Task: estimate the r²SCAN result for Mg2GeSiP4 (space group I-4).
Answer: density ρ 2.654 g/cm3, average nearest-neighbor distance 2.332 Å, a 5.735 Å, length of lattice vector c 10.39 Å and average distance from the Mg site to its 4 nearest neighbors 2.539 Å

Q: What does PBEsol give for ZnLaPS (space group R-3m)?
A: The Hill shear modulus is 26.71 GPa, the polycrystalline Young's modulus (Hill) is 70.70 GPa, the elastic constant C11 is 99.02 GPa, the elastic constant C12 is 52.87 GPa, the elastic constant C13 is 50.90 GPa and the elastic constant C33 is 93.61 GPa.

Task: estimate the PBEsol result for orthorhombic LaInO3 (space group Pnma) (+2.4% biaxial strain in the (001) plane).
Answer: strain energy 9.926 meV/atom and mean in-plane normal stress in the tension-positive convention 4.814 GPa

Task: estimate the WC result for Ga2AlP3 (space group Cm) (+1% biaxial strain in the (010) plane).
Answer: calculated smallest direct gap 1.451 eV